Computed values

Calculations on CaBGeC (space group P4/nmm) with GGA-PBEsol (remark: doubtful) yield a density of states within about 0.2 eV of the Fermi energy of 0.408 states/eV per atom. Calculations on copper dioxide (space group Cmcm) (at 20 GPa) with rev-vdW-DF2 yield a density of states within about 0.2 eV of the Fermi energy of 0.771 states/eV per atom. With GGA-PBE, we obtain for Ba2BiTaO6 (space group P4/mmm) a density of states within about 0.2 eV of the Fermi energy of 0.103 states/eV per atom. Calculations on MgSc2C2 (space group P-3m1) with revPBE yield a density of states within about 0.2 eV of the Fermi energy of 0.058 states/eV per atom. Calculations on MnFe2Ni3 (space group Pmmm) (+1.5% biaxial strain in the (100) plane, other dimensions held) with GGA-PBEsol yield a density of states within about 0.2 eV of the Fermi energy of 1.055 states/eV per atom, a spin polarization around the Fermi energy of 23.91 %, a largest local magnetic moment (spin contribution) of 2.473 μB, a ΔE vs. the undeformed cell of 6.277 meV per atom and a ⟨σ∥⟩ (tension positive) of 5.939 GPa. With r2SCAN+rVV10, we obtain for TaWS4 (space group P-6m2) (-1.5% biaxial strain in the (0001) plane) a density of states within about 0.2 eV of the Fermi energy of 0.367 states/eV per atom. With AM05+SOC, we obtain for WC-type tungsten mononitride (+2.4% biaxial strain in the (0001) plane) a density of states within about 0.2 eV of the Fermi energy of 0.560 states/eV per atom and an average Fermi velocity of 6.194 10⁵ m/s. Calculations on CoRu (space group R-3m) (on the lattice of CoFe) with GGA-PBEsol (remark: doubtful) yield a density of states within about 0.2 eV of the Fermi energy of 1.150 states/eV per atom. With GGA-PBEsol, we obtain for VWO5 (space group I4mm) (on the lattice of SnWO5) a density of states within about 0.2 eV of the Fermi energy of 0.385 states/eV per atom, a spin polarization around the Fermi energy of 56.54 % and a largest local magnetic moment (spin contribution) of 0.783 μB. With r2SCAN+rVV10, we obtain for AlBAs2 (space group C2/m) a density of states within about 0.2 eV of the Fermi energy of 0.079 states/eV per atom. Calculations on TiRhAl (space group P3m1) with GGA-PBE yield a density of states within about 0.2 eV of the Fermi energy of 0.949 states/eV per atom and an average Fermi velocity of 2.287 10⁵ m/s. Calculations on ordered Hf0.5Zr0.5Mo2 (space group F-43m) (at 15 GPa) with GGA-PBE yield a density of states within about 0.2 eV of the Fermi energy of 0.534 states/eV per atom.